First-principles data

At the HSE06 ΔSCF on r²SCAN+rVV10 geometries level, a C atom (in a molecule with no bond to the surface; bonded to 3 H and C; one of 2 alike) of intact adsorbed iPrOH on hydroxylated α-cristobalite SiO2(101) (single silanols, 4.9 OH/nm²) (coverage 0.61 × 10¹⁴ cm⁻²) (remark: not checked against measurements) shows a core-level C 1s binding-energy shift (relative to C bonded to 3 H and C in gaseous iPrOH) of 0.16 eV.